{"formula": "HfNbVN₃", "sg": "P312", "xc": "HSE", "calculated band gap [eV]": 0.00}
{"formula": "LaAuSbH", "sg": "P3m1", "xc": "r²SCAN", "calculated band gap [eV]": 0.43}
{"formula": "AlLaZnIn₂", "sg": "I-4m2", "xc": "HISS+SOC", "calculated band gap [eV]": 0.00}
{"formula": "Zr₆Mn₂FeRh₃", "sg": "Cmmm", "xc": "PBEsol+DMFT", "calculated band gap [eV]": 0.00}
{"formula": "In₄AlAs₅", "sg": "I-4", "xc": "HSE", "calculated band gap [eV]": 0.84}
{"formula": "PdPbF₆", "sg": "R-3", "case": "+2% biaxial strain in the (0001) plane", "xc": "GW (G0W0 from HSE06)", "calculated band gap [eV]": 5.32}
{"formula": "Bi₄SeTe₅", "sg": "R-3m", "xc": "HSE", "calculated band gap [eV]": 0.70}
{"formula": "AlSb", "sg": "P4₂/mnm", "case": "-0.5% uniaxial strain along [110]", "xc": "HSE", "calculated band gap [eV]": 1.30, "observed": "unstrained AlSb (zincblende, F-43m): band gap = 1.62 eV"}